DFT results

SnAu2SrSe4 (I222), holes in the valence band by HSE06 + spin-orbit coupling → S (600 K, doping 1e+18 cm⁻³) 520 uV/K, S (600 K, doping 1e+19 cm⁻³) 324 uV/K, S (600 K, doping 1e+20 cm⁻³) 140 uV/K